Simulation summary

Formula & Space group & Method & Result \\
\hline
titanium nickel phosphide (TiNiP₂) & P4/nmm & r2SCAN & absorption of a small sphere in water (400 to 700 nm) 13 μm²/μm³; absorption of a small sphere in water (700 to 1350 nm) 3.6 μm²/μm³ \\
thorium cobalt antimonide (Th₃Co₃Sb₄) & I4̄3d & r2SCAN & permittivity at 633 nm (ε1) 9.9; permittivity at 633 nm (ε2) 17 \\